With hybrid DFT (HSE06), we obtain for lead niobium sulfide (PbNb<sub>6</sub>S<sub>16</sub>) in Amm2 (P = 1 GPa) a density of electronic states g(E) within roughly 0.4 eV on either side of the Fermi level of 0.163 states/eV per atom. With DFT-PBEsol, we obtain for Zr<sub>8</sub>Rh<sub>2</sub>FeNi intermetallic in P42<sub>1</sub>2 (ε<sub>biax</sub> = -2.25% in the (001) plane, all other strains zero) a density of electronic states g(E) within roughly 0.4 eV on either side of the Fermi level of 1.131 states/eV per atom, an E(ε) − E(0) of 20.61 meV atom⁻¹ and an avg. in-plane stress (+ = tension) of -8.277 GPa. With EV93, we obtain for silver gold indium telluride (AgAuIn<sub>2</sub>Te<sub>8</sub>) in P-1 a density of electronic states g(E) within roughly 0.4 eV on either side of the Fermi level of 0.502 states/eV per atom. Calculations on Ba2CoCuN2 in Pmmm (on the lattice of Ca2CoCuN2) with vdW-DF2 yield a density of electronic states g(E) within roughly 0.4 eV on either side of the Fermi level of 0.479 states/eV per atom. With DFT (r2SCAN), we obtain for alpha-HgNa (P = 4 GPa) a density of electronic states g(E) within roughly 0.4 eV on either side of the Fermi level of 0.358 states/eV per atom. With DFT-PBEsol, we obtain for GdFeO3-type SRO (shear strain of +1.12% between the [010] and [100] directions) a density of electronic states g(E) within roughly 0.4 eV on either side of the Fermi level of 0.833 states/eV per atom, an E(ε) − E(0) of 0.306 meV atom⁻¹ and a tangential stress of 0.740 GPa. Calculations on ordered LaPdZn<sub>0.5</sub>Cd<sub>0.5</sub> in P-3m1 with hybrid DFT (HSE06) yield a density of electronic states g(E) within roughly 0.4 eV on either side of the Fermi level of 0.610 states/eV per atom. Calculations on Ru6CuRhAl16 in C2/m (+3% biaxial strain in the (001) plane, other dimensions held) with DFT-PBEsol yield a density of electronic states g(E) within roughly 0.4 eV on either side of the Fermi level of 0.295 states/eV per atom, an E(ε) − E(0) of 26.31 meV atom⁻¹ and an avg. in-plane stress (+ = tension) of 9.640 GPa. With DFT-PBEsol, we obtain for NbWMn2 in Pm-3m a density of electronic states g(E) within roughly 0.4 eV on either side of the Fermi level of 1.271 states/eV per atom, a Voigt–Reuss–Hill shear modulus of 90.87 GPa, a VRH-averaged elastic modulus E of 245.6 GPa, a largest normal-mode wavenumber at the simulation cell's Brillouin-zone center of 270.5 cm-1, a relative energy E<sub>rel</sub> (reference: Fm-3m ordering) of 4.869 meV atom⁻¹ and a ν<sub>H</sub> of 0.351. Calculations on FeCoPd<sub>4</sub>Ni<sub>5</sub> intermetallic in Cm (+3% isotropic strain within the (001) plane) with hybrid DFT (HSE06) yield a density of electronic states g(E) within roughly 0.4 eV on either side of the Fermi level of 0.306 states/eV per atom, a spin polarization around the Fermi energy of -29.42 % and a maximum site-projected spin moment of 3.553 μB. Calculations on Cu<sub>2</sub>SiSe<sub>3</sub> in Cm with DFT (r2SCAN) yield a density of electronic states g(E) within roughly 0.4 eV on either side of the Fermi level of 0.117 states/eV per atom. With SOGGA, we obtain for MnAg<sub>3</sub> intermetallic in P4/mmm a density of electronic states g(E) within roughly 0.4 eV on either side of the Fermi level of 0.561 states/eV per atom and a maximum site-projected spin moment of 4.035 μB. Calculations on iridium tin telluride (IrSnTe<sub>4</sub>) in P2/m (ordered P2/m structure with 67% unlike-atom pairs) with DFT (r2SCAN) yield a density of electronic states g(E) within roughly 0.4 eV on either side of the Fermi level of 0.363 states/eV per atom and a relative energy E<sub>rel</sub> (reference: C2/m ordering) of -13.77 meV atom⁻¹. With hybrid DFT (HSE06), we obtain for scandium iron zinc germanide (Sc<sub>2</sub>FeZn<sub>4</sub>Ge<sub>2</sub>) in I4/mmm (AFM, alternating (101) planes) a density of electronic states g(E) within roughly 0.4 eV on either side of the Fermi level of 0.269 states/eV per atom and a maximum site-projected spin moment of 2.855 μB. Calculations on neptunium telluride (Np<sub>2</sub>Te<sub>5</sub>) in P4<sub>2</sub>/nmc with DFT-PBEsol yield a density of electronic states g(E) within roughly 0.4 eV on either side of the Fermi level of 1.974 states/eV per atom and a spin polarization around the Fermi energy of 87.56 %. Calculations on nickel aluminum phosphide (Ni<sub>12</sub>AlP<sub>3</sub>) in P4/mmm (P = 6 GPa) with hybrid DFT (HSE06) yield a density of electronic states g(E) within roughly 0.4 eV on either side of the Fermi level of 0.385 states/eV per atom.